Ga6Hf24SiC17 (P31m, No. 157) by r²SCAN -> lattice constant a 5.750 Å, lattice constant c 24.56 Å
MnPbAg2Cl6 (R-3, No. 148) by r²SCAN -> shear modulus (Hill average) 9.09 GPa, Young's modulus (Hill average) 24.90 GPa, elastic constant C11 49.77 GPa, elastic constant C12 28.78 GPa, elastic constant C13 24.78 GPa, elastic constant C33 36.58 GPa